With PBEsol, we obtain for a neutral Mg-on-Zn antisite defect (Mg(Zn)) in Mg2Rh2Zn (P4/mbm) (supercell size: 40 atoms, reference: pure elements) an E_form of 0.29 eV.
Calculations on a N-on-O substitution (N(O)) (site 4 of 4) in Ba2O9V5 (P4/mmm) (1/18 substitution) with SG4 yield a N(E) within ~0.4 eV of E_F of 0.382 states/eV per atom.
Calculations on a Cl-on-O substitution (Cl(O)) (6-fold site) in Fr3MnO4 (Imm2) (1/16 substitution) with HSE06 yield a calculated largest energy gap near the Fermi level of 3.175 eV, a calculated gap between the highest occupied and lowest unoccupied levels of 3.175 eV, a net spin magnetic moment per cell of 9 μB and a maximum spin magnetic moment on a single atom of 2.405 μB.
With PBEsol+DMFT, we obtain for an Ir-on-Ru substitution (Ir(Ru)) in O6Ru2Zn (P42/mnm) (1/8 substitution) a largest long-lived d-shell local moment in the paramagnetic state of 0.660 μB and a highest instantaneous on-site magnetic moment of the d electrons of 1.798 μB.
With PET-OMAD-S (machine-learned potential), we obtain for a neutral Hf monovacancy (V(Hf)) (site 3 of 4) in ordered HfSe1.75Te0.25 (P3m1) (supercell size: 36 atoms, reference: pure elements) (remark: doubtful: it includes the strain energy of another functional's geometry) an E_form of 7.31 eV.
With rMS-RPBEl, we obtain for BMg2 (C2/m) an enthalpy of formation of -0.05 eV atom⁻¹.
Calculations on Cr2Mo8NbTa (C2/m) with r2SCAN yield a N(E) within ~0.4 eV of E_F of 0.562 states/eV per atom, a G_VRH of 111.2 GPa, a Hill Young's modulus E_H of 290.9 GPa, a frequency of the highest optical mode at Γ in the computed cell of 287.5 cm-1, an enthalpy of mixing ΔH_mix from the Cmmm end members NbCrMo4 and TaCrMo4 of 0.021 meV per atom and a Hill-averaged Poisson ratio of 0.308.
Calculations on a Be-on-Mg substitution (Be(Mg)) (site 1 of 2) in Cd3Mg3S8Zn2 (P-4) (1/6 substitution) with r2SCAN+D3(BJ) yield a calculated largest energy gap near the Fermi level of 2.697 eV and a calculated gap between the highest occupied and lowest unoccupied levels of 2.697 eV.